DFT results

Y3Au2Mg3 (space group P-62m), on the lattice of Y3Au2Ag3 | SG4 | density of states N(E) averaged over approximately EF ± 0.2 eV: 0.929 states/eV per atom